First-principles data

* In3AlGa2N6 (P31m, No. 157): PW91 (remark: doubtful: it includes the strain energy of another functional's geometry) energy of mixing from InAlN2 and InGaN2 in the P3m1 structure -0.125 meV/atom